With r²SCAN+rVV10, we obtain for Tl₃CeSm₂S₆ [C2/m] a local magnetic moment on Ce excluding the Sm 4f moments of 0.99 Bohr magnetons.